NbBO4 (I4_1/amd, No. 141) was studied in a calculation of effective masses (r²SCAN on HSE06's structure, without spin-orbit coupling), where its VB1–VB2 splitting at the VBM equals 0.50 eV.
Within a calculation of effective masses (r²SCAN on HSE06's structure, without spin-orbit coupling), Li2Ti4O9 (P-3c1, No. 165) is found to have a VB1–VB2 splitting at the VBM of 0.00 eV.
Within a calculation of effective masses (r²SCAN on HSE06's structure, without spin-orbit coupling), Ti3GeO8 (C222, No. 21) is found to have a VB1–VB2 splitting at the VBM of 0.21 eV.
Within a calculation of effective masses (r²SCAN on HSE06's structure, without spin-orbit coupling), CsNbOBr4 (C2, No. 5) is found to have a VB1–VB2 splitting at the VBM of 0.21 eV.